DFT results

Calculations on AlIr2W [P4/mmm, no. 123] with MS-PBEl yield a density of states within about 0.4 eV of the Fermi level of 0.282 states/eV per atom.

Calculations on a free-standing 2D crystal of Ta2Te3 with GGA-PBEsol yield a density of states within about 0.4 eV of the Fermi level of 0.448 states/eV per atom.

Calculations on a neutral vacancy on the S sublattice (site 2 of 3) in Pt2S3 [R-3m, no. 166] (supercell of 30 atoms) with rev-vdW-DF2 yield a density of states within about 0.4 eV of the Fermi level of 0.317 states/eV per atom.

Calculations on Gd incorporated on the La sublattice in Sn3Ir4La2Sb [C222, no. 21] (1-in-6 replacement) with GGA-PBEsol yield a density of states within about 0.4 eV of the Fermi level of 0.596 states/eV per atom, a spin polarisation near the Fermi level of -15.44 %, a net spin moment of the cell of 7.033 μB and a largest spin moment on one atom of 6.986 μB.

Calculations on V2WNbS8 [P3m1, no. 156] with rVV10 yield a density of states within about 0.4 eV of the Fermi level of 0.414 states/eV per atom, a spin polarisation near the Fermi level of -21.11 % and a largest spin moment on one atom of 0.837 μB.

Calculations on a neutral vacancy on the P sublattice in Ni2La2SbP [P-6m2, no. 187] (supercell of 24 atoms) with WC yield a density of states within about 0.4 eV of the Fermi level of 0.680 states/eV per atom.

With MGGAC, we obtain for Cd incorporated on the Zr sublattice in rock salt ZrC [Fm-3m, no. 225] (25% Cd doping) a density of states within about 0.4 eV of the Fermi level of 0.297 states/eV per atom.

Calculations on Rh5PtCr2 [P4/mmm, no. 123] (far configuration) with vdW-DF-cx yield a density of states within about 0.4 eV of the Fermi level of 1.054 states/eV per atom, a spin polarisation near the Fermi level of 34.72 %, a net spin moment of the cell of 6.169 μB and a largest spin moment on one atom of 2.136 μB.